Relaxed structures from a DFT study of a Ga dangling bond (backed by three N) near the interface of SiO2 on the polar faces of GaN

They can include metastable forms and reference structures, such as a clean host or a free molecule. Learned potentials proposed many of the starting structures, and made any amorphous part.

A reaction's end (Ga79H7N75O73SSi33, net moment 1 μB), relaxed in HSE06:
268
Lattice="11.4786 0 0 -0.4415 11.4701 0 0.483 -0.349 25.1699" pbc="T T T"
N 2.313 8.896 0.441
N 8.472 7.256 0.517
N 4.61 11.164 0.603
N 9.394 4.234 0.703
N 6.262 4.932 0.741
N 3.237 5.783 0.72
N 0.13 6.527 0.726
N 5.426 8.064 0.692
N 10.726 9.616 0.828
N 7.737 10.401 0.844
N 1.906 0.51 0.854
N 10.329 1.239 0.908
N 7.213 1.977 0.893
N 1.026 3.522 0.853
N 4.127 2.775 0.963
Ga 4.087 9.4 1.215
Ga 3.739 0.936 1.347
Ga 8.027 5.483 1.265
Ga 1.893 7.11 1.264
Ga 10.27 7.788 1.256
Ga 7.213 8.598 1.327
Ga 1.044 10.14 1.322
Ga 6.775 0.165 1.379
Ga 8.992 2.484 1.434
Ga 2.78 4.048 1.439
Ga 11.135 4.788 1.367
Ga 5.013 6.253 1.369
Ga 0.579 1.757 1.495
Ga 5.897 3.239 1.52
Ga 9.47 10.94 1.491
N 1.916 7.104 3.242
N 10.269 7.834 3.241
N 4.111 9.374 3.214
N 6.773 0.179 3.338
N 3.702 0.949 3.324
N 11.164 4.782 3.322
N 8.079 5.554 3.253
N 5.006 6.313 3.309
N 7.209 8.593 3.276
N 1.042 10.127 3.281
N 0.604 1.74 3.414
N 8.972 2.498 3.384
N 5.893 3.251 3.431
N 2.787 4.038 3.371
N 9.437 10.904 3.413
Ga 1.934 0.439 3.949
Ga 3.235 5.836 3.944
Ga 0.14 6.583 3.896
Ga 8.527 7.318 3.934
Ga 5.434 8.107 3.916
Ga 2.37 8.868 3.924
Ga 10.76 9.598 3.942
Ga 4.566 11.136 3.949
Ga 10.308 1.231 4.011
Ga 7.213 1.959 4.003
Ga 4.11 2.739 3.989
Ga 1.018 3.536 3.996
Ga 9.393 4.299 3.963
Ga 6.337 5.057 3.976
Ga 7.654 10.373 3.962
N 1.926 0.451 5.9
N 7.206 1.977 5.937
N 4.116 2.758 5.936
N 1.022 3.532 5.929
N 9.397 4.308 5.914
N 6.333 5.066 5.922
N 3.251 5.838 5.89
N 0.151 6.59 5.863
N 8.532 7.338 5.895
N 5.454 8.111 5.887
N 2.379 8.878 5.884
N 10.77 9.621 5.893
N 7.658 10.383 5.914
N 4.574 11.147 5.911
N 10.313 1.231 5.954
Ga 3.686 0.959 6.527
Ga 0.619 1.734 6.546
Ga 8.97 2.514 6.535
Ga 5.896 3.28 6.549
Ga 2.791 4.061 6.524
Ga 11.171 4.813 6.526
Ga 1.916 7.096 6.518
Ga 10.298 7.849 6.532
Ga 1.051 10.144 6.534
Ga 9.434 10.892 6.523
Ga 6.784 0.192 6.556
Ga 8.081 5.573 6.593
Ga 5.012 6.335 6.562
Ga 7.215 8.607 6.561
Ga 4.139 9.369 6.559
N 6.798 0.206 8.509
N 3.692 0.975 8.475
N 0.642 1.736 8.512
N 8.961 2.513 8.466
N 5.898 3.295 8.498
N 2.781 4.084 8.454
N 11.168 4.812 8.468
N 5.024 6.335 8.526
N 1.923 7.101 8.458
N 10.291 7.87 8.481
N 7.226 8.618 8.525
N 4.157 9.373 8.533
N 1.069 10.163 8.494
N 9.449 10.9 8.465
N 8.071 5.575 8.557
Ga 10.3 1.24 9.022
Ga 4.101 2.8 9.037
Ga 7.207 2.007 9.138
Ga 1.032 3.565 9.094
Ga 9.411 4.279 9.131
Ga 0.152 6.602 9.089
Ga 2.36 8.86 9.121
Ga 10.784 9.643 9.124
Ga 4.583 11.195 9.098
Ga 1.967 0.452 9.159
Ga 6.306 5.054 9.24
Ga 3.248 5.843 9.158
Ga 8.547 7.354 9.2
Ga 5.491 8.087 9.196
Ga 7.698 10.403 9.15
N 10.317 1.269 10.931
N 4.053 2.837 10.918
N 0.15 6.617 10.995
N 7.178 2.007 11.097
N 0.996 3.552 11.065
N 9.402 4.243 11.053
N 3.25 5.85 11.077
N 2.391 8.871 11.07
N 10.846 9.657 11.065
N 7.76 10.431 11.091
N 4.564 11.216 11.065
N 8.543 7.352 11.175
N 5.497 8.112 11.219
N 1.998 0.487 11.251
N 6.268 5.034 11.265
Ga 0.58 1.744 11.425
Ga 4.15 9.414 11.444
Ga 11.15 4.854 11.645
Ga 6.824 0.207 11.702
Ga 3.812 1.126 11.715
Ga 8.975 2.468 11.718
Ga 5.775 3.188 11.705
Ga 2.773 4.079 11.743
Ga 10.348 7.873 11.691
Ga 9.554 10.969 11.654
Ga 8.097 5.517 11.758
Ga 1.902 7.069 11.774
Ga 7.279 8.684 11.869
Ga 1.104 10.124 11.85
Ga 4.931 6.331 11.961
O 4.871 2.05 13.178
O 10.721 -0.058 13.296
H 2.743 3.962 13.266
H 1.784 6.962 13.297
O 8.975 1.902 13.443
O 11.055 5.247 13.412
O 6.103 11.243 13.409
O 8.37 5.227 13.511
O 1.441 9.698 13.605
O 7.386 8.957 13.672
O 4.734 6.369 13.79
S 10.579 8.406 13.974
H 0.116 7.53 14.101
Si 9.745 0.77 14.305
Si 9.745 5.203 14.326
Si 6.955 10.332 14.421
Si 4.897 2.375 14.794
O 6.049 3.529 14.916
Si 2.313 9.437 14.936
O 8.267 11.155 14.934
O 3.1 8.027 14.994
O 3.425 10.613 14.953
Si 3.876 6.607 15.139
O 3.429 2.873 15.263
O 9.836 3.942 15.3
O 2.743 5.428 15.319
O 9.731 6.516 15.338
O 10.63 1.46 15.482
O 5.322 1.132 15.722
O 5.939 10.136 15.683
O 0.878 3.434 15.767
Si 2.41 3.956 15.917
O 7.403 5.643 16.048
Si 4.618 11.023 15.974
Si 10.834 2.955 16.072
Si 6.768 4.141 16.236
O 1.393 9.51 16.248
O 4.758 6.661 16.544
Si 8.571 6.714 16.456
O 8.242 8.303 16.62
O 7.809 3.08 16.85
O 10.415 9.816 16.911
O 5.586 4.322 17.328
O 2.64 4.019 17.491
Si 0.427 9.55 17.515
Si 8.943 9.484 17.505
O 4.112 10.754 17.482
O 10.313 3.003 17.627
O 7.966 10.754 17.73
Si 5.247 5.815 17.866
O 9.12 6.271 17.908
Si 8.763 2.984 18.162
O 0.498 8.136 18.323
O 0.878 10.763 18.504
O 6.596 6.279 18.696
O 8.477 1.613 18.945
Si 2.708 4.778 18.894
O 4.04 5.709 18.933
Si 4.762 -0.253 19.018
Si 7.898 0.117 19.043
O 9.3 9.02 19.019
O 1.42 5.731 19.11
Si 8.12 5.803 19.1
O 6.312 0.124 19.175
O 8.341 4.195 19.172
O 3.916 1.105 19.276
Si 0.959 7.207 19.574
O 2.778 3.572 19.946
Si 1.11 -0.23 20.047
O 3.889 9.987 19.996
O 1.603 1.282 20.349
Si 3.058 2.031 20.299
O 2.242 7.904 20.262
Si 9.371 9.966 20.341
O 8.033 10.858 20.375
O 10.585 11.031 20.383
O 8.583 6.492 20.481
O 11.211 6.999 20.631
Si 2.772 9.274 20.935
O 1.515 10.285 21.029
Si 9.762 7.254 21.292
O 9.513 8.844 21.47
O 3.933 2.177 21.647
O 5.35 0.064 22.339
O 3.211 8.904 22.456
Si 4.831 1.504 22.791
O 9.655 6.723 22.841
O 5.737 8.994 23.409
O 6.042 2.282 23.54
O 4.935 4.52 23.503
O 1.102 7.691 23.55
O 9.8 2.263 23.625
O 8.374 4.43 23.64
O 11.085 4.613 23.551
O 2.346 5.097 23.565
O 1.138 1.219 23.744
O 6.989 6.602 23.666
O 7.805 -0.216 23.812
O 4.295 6.952 23.816
Si 2.288 8.728 23.794
O 8.345 8.67 23.825
Ga 5.62 10.735 23.776
O 9.926 10.688 23.829
Ga 0.774 5.93 23.936
O 1.685 10.243 23.873
O 3.714 1.08 23.956
Si 9.807 3.801 24.05
Ga 6.613 4.037 23.956
Si 8.54 7.086 23.95
Ga 10.873 0.927 24.104
Si 3.795 5.427 24.094
Si 5.753 7.599 24.094
Si 8.463 10.202 24.246
Si 2.334 0.319 24.268
H 7.673 1.594 25.039
H 1.518 3.122 25.001
H 11.154 9.385 24.983
H 4.683 2.445 25.118
